## titanium disilicide (Cmcm), helium trapped by the silicon vacancy, minimum-energy Si position, He coordination: 6 Ti + 6 Si
PBEsol on rescaled r2SCAN geometries results
remark: not checked against measurements
binding energy of interstitial helium to the vacancy excluding ZPE (positive for attraction): 2.21 eV
Eb(He–vacancy) for interstitial He (positive = bound, incl. r²SCAN ZPE): 2.27 eV

## tantalum nitride (P6̄2m), helium trapped by the tantalum vacancy, minimum-energy Ta position, He coordination: 6 N + 2 Ta
PBEsol on rescaled r2SCAN geometries results
remark: not checked against measurements
binding energy of interstitial helium to the vacancy excluding ZPE (positive for attraction): 3.88 eV
Eb(He–vacancy) for interstitial He (positive = bound, incl. r²SCAN ZPE): 3.96 eV

## tungsten carbide (P6̄m2), helium trapped by the tungsten vacancy, He with 6 C and 8 W neighbors
r2SCAN results
remark: not checked against measurements
binding energy of interstitial helium to the vacancy excluding ZPE (positive for attraction): 3.88 eV
E_bind(He_i–vacancy) incl. ZPE (attraction positive): 3.90 eV

## TiAlN2 (I41/amd), He trapped at a vacancy of N, He next to 2 Ti and 1 Al and 3 N
PBEsol on rescaled r2SCAN geometries results
remark: not checked against measurements
binding energy of interstitial helium to the vacancy excluding ZPE (positive for attraction): 1.51 eV
Eb(He–vacancy) for interstitial He (positive = bound, incl. r²SCAN ZPE): 1.55 eV